According to r2SCANh, Rb₂HgH₄ (rubidium mercury hydride) [Fddd] has a calculated bandgap energy of 3.5 eV.

According to r²SCAN, Cu₄KTeS₂ [P4/mmm] has a V/N of 19 Å³/atom.

According to HSE, AuCu₁₁Sr₃CsO₁₆ [C2/m] has a calculated bandgap energy of 2.2 eV.

According to r²SCAN, the (102) face of Pt₃AuSi (platinum gold silicide) [P4/nmm] has a workfunction of 5.2 eV.

At the optB86b-vdW level, intermetallic K₂PdAu₂ [Cmce] shows a ΔHf of -0.3 eV per atom.

At the r²SCAN level, matlockite-type dysprosium oxide chloride (face: (0 0 1)) shows a mean specific surface energy of the Wulff polyhedron of 0.39 J/m^2, a percentage area of the main crystallographic form in the equilibrium habit of 70 %, a flatness of the equilibrium crystal shape of 4.97, an elongation of the Wulff shape of 1, a particle sphericity from the Wulff construction of 0.62 and an energy of formation of a 5 nm nanocrystal of -3.388 eV per atom.

According to r2SCAN+rVV10, KNbTe2 [P63/mmc] has a ΔHf of -0.8 eV per atom.

According to r²SCAN, LiCuO2 [C2/m] has a shear modulus G of 49 GPa and a Young modulus of 125 GPa.

According to r²SCAN, LuAlF₆ (lutetium aluminum fluoride) [R-3] has a net spin moment of 0.0 μ_B/atom.

According to HSE06, as a correction to r2SCAN+rVV10, the (110) surface of LiMgBeAlTe4 [I-4] (against: water) (remark: from the mean of two faces 0.3 eV apart; about 0.5 eV less on a face of like energy) has a HSE06 ionization potential of 6.02 eV and an E_vac − EC (HSE06) of 3.05 eV.

At the r2SCAN+rVV10 level, Ca₂BeSb₂ (calcium beryllium antimonide) [I-42d] shows a net spin moment of 0.0 μ_B/atom.

According to r2SCAN+rVV10, Sc₃₆NaAs₃₂Te₈ [R-3m] has a calculated bandgap energy of 0.0 eV.